At the r2SCAN, from the Fermi surface level, NbMo7 intermetallic [#225] shows a directionally averaged Drude plasma energy of 6.87 eV. At the r2SCAN, from the Fermi surface level, scandium platinum telluride (Sc4PtTe) [#62] shows a directionally averaged Drude plasma energy of 2.18 eV. At the r2SCAN, from the Fermi surface level, Sc2CoIn8 intermetallic [#123] shows a directionally averaged Drude plasma energy of 4.24 eV. At the r2SCAN, from the Fermi surface level, lithium palladium germanide (Li2Pd2Ge) [#166] shows a directionally averaged Drude plasma energy of 6.42 eV. According to r2SCAN, from the Fermi surface, SrSb3O7 [#62] has a directionally averaged Drude plasma energy of 0.40 eV. At the r2SCAN+rVV10, from the Fermi surface level, hafnium zirconium carbide (HfZrC2) [#123] shows a directionally averaged Drude plasma energy of 3.27 eV. At the r2SCAN, from the Fermi surface level, TaNi3Pt4 intermetallic [#139] shows a directionally averaged Drude plasma energy of 2.84 eV. According to r2SCAN, from the Fermi surface, lutetium ruthenium phosphide (LuRu2P2) [#139] has a directionally averaged Drude plasma energy of 4.39 eV.